{"formula": "TlCu2Bi", "sg": "Pmmn", "xc": "DFT (PBEsol)", "DOS near E_F (about ±0.2 eV) [states/eV per atom]": 0.364, "Voigt–Reuss–Hill shear modulus [GPa]": 30.33, "E_VRH [GPa]": 80.45, "VRH Poisson's ratio": 0.326, "longitudinal acoustic velocity (polycrystalline average) [km s⁻¹]": 3.241, "transverse wave speed c_T in a polycrystalline solid [km s⁻¹]": 1.646}
{"formula": "Y2PtCu", "sg": "Fm-3m", "xc": "mBEEF", "DOS near E_F (about ±0.2 eV) [states/eV per atom]": 0.597, "average Fermi velocity [10⁵ m/s]": 5.725}
{"formula": "MgY3N", "sg": "Pm-3m", "xc": "OFR2", "DOS near E_F (about ±0.2 eV) [states/eV per atom]": 1.073}
{"formula": "NiCu2In4", "sg": "R-3m", "case": "+3% biaxial strain in the (0001) plane", "xc": "r2SCAN meta-GGA", "DOS near E_F (about ±0.2 eV) [states/eV per atom]": 0.427, "mean in-plane stress σ_∥ (positive = tensile) [GPa]": 3.007}
{"formula": "cubic BaFeO3", "sg": "Pm-3m", "xc": "r2SCAN meta-GGA", "DOS near E_F (about ±0.2 eV) [states/eV per atom]": 0.120, "spin polarization ratio near the Fermi energy [%]": 80.95, "highest spin magnetic moment among all atomic sites [μB]": 3.404}
{"formula": "SrLa2Ga3", "sg": "P4/mmm", "xc": "DFT (PBEsol)", "DOS near E_F (about ±0.2 eV) [states/eV per atom]": 0.694}
{"formula": "ordered Sn0.25Si0.25Ge0.5", "sg": "R3m", "xc": "rSCAN", "DOS near E_F (about ±0.2 eV) [states/eV per atom]": 0.022}
{"formula": "TiZn3Ga3", "sg": "R-3m", "xc": "r2SCAN+SOC", "DOS near E_F (about ±0.2 eV) [states/eV per atom]": 0.293}
{"formula": "SrPtGe3", "sg": "I4mm", "case": "on the lattice of SrNiGe3", "xc": "DFT-LDA", "DOS near E_F (about ±0.2 eV) [states/eV per atom]": 0.285}
{"formula": "HfZr2Ru3", "sg": "P4/mmm", "case": "-3% uniaxial deformation along [001]", "xc": "r2SCAN+rVV10", "DOS near E_F (about ±0.2 eV) [states/eV per atom]": 0.257}
{"formula": "L21 VRu2Ga", "xc": "HSE06 hybrid DFT", "DOS near E_F (about ±0.2 eV) [states/eV per atom]": 0.021}
{"formula": "Ta6BSi2", "sg": "P-62m", "xc": "DFT (PBEsol)", "DOS near E_F (about ±0.2 eV) [states/eV per atom]": 0.980}